Computed values

DFT-r2SCAN predicts that Cs2S2 [Immm] has a shear modulus G of 4 GPa and a modulus of elasticity in tension of 10 GPa.

DFT-r2SCAN gives the (102) surface of ErCoIn5 [P4/mmm] (no spin) a work function φ of 4.1 eV.

DFT-r2SCAN gives the (11-20) surface of MoCa3O6 [R-3] a surface formation energy of 0.9 J m-2.

DFT-r2SCAN gives the (015) surface of V3B4 [Immm] a surface formation energy of 3.3 J m-2.

DFT-r2SCAN predicts that WDyB4 [Pbam] has a ΔE_f of -0.7 eV per atom.

DFT-r2SCAN gives Pt6MnTa [P4/mmm] a net spin moment of 0.6 Bohr magnetons per atom.

DFT-r2SCAN predicts that Ru6NiTa5 [Immm] has a cell volume per atom of 15 Å3/atom.

DFT-r2SCAN gives RuCoSrO5 [C2/c] a cell volume per atom of 13 Å3/atom.